DFT results

Calculations on an O atom (bonded to 1 In and 2 Ga; 2.72 Å from the defect) at an O vacancy (charge 0; the missing O was bonded to 2 In and 1 Ga; nearest metals Ga at 1.6 Å, In at 1.8 Å, In at 2.4 Å, Ga at 3.4 Å and In at 3.6 Å) in low-density amorphous structure of InGaZnO4 at 4.75 grams per cubic centimetre with r²SCAN (remark: not checked against measurements; a learned potential made the glass; with the core hole its sign may differ) yield an initial-state O 1s binding-energy shift (relative to its element's mean in the defect-free film) of 0.33 eV and an initial-state O 1s binding-energy shift (relative to the same atom without the defect) of 0.14 eV.